Computed values

Crystal	Case	Functional	Remark	Activation barrier (from the adsorbed state) [eV]	Transition-state energy (relative to the separated reactants) [eV]	Reverse barrier (from the adsorbed products) [eV]
amorphous SiO2 with an OH coverage of 4.1 nm⁻²	etch step (*O)2SiF(OH) + HF(g) + H2O(g) → (*O)SiF2(OH) + *OH + H2O(g) (HF breaking the Si-O back bond, with H2O as the proton's relay), Si site with initial d(Si–F) = 1.59 Å and d(Si–O) = 1.59, 1.61, 1.63 Å, 1.45 nm² supercell	RPBE//r2SCAN+rVV10	r2SCAN+rVV10 missed its lab check on barriers; one patch of a glass that a learned potential made; one site of one small amorphous model; the reference surface relaxed to a lower form; the surface is metastable, as it has a lower form	0.64	0.23	0.49